{"compound": "Si2GeC", "space_group": "P-4m2", "method": "SCAN", "remark": "doubtful: the cell and its end members may not have kept one structure", "mixing energy relative to SiGe and SiC in the F-43m structure [meV per atom]": 449.1}
{"compound": "Si4GeC3", "space_group": "P-43m", "method": "DFT-r2SCAN", "mixing energy relative to SiGe and SiC in the F-43m structure [meV per atom]": 426.5}
{"compound": "Si4Ge3C", "space_group": "P-43m", "method": "vdW-DF-cx", "remark": "doubtful: it includes the strain energy of another functional's geometry", "mixing energy relative to SiGe and SiC in the F-43m structure [meV per atom]": 254.8}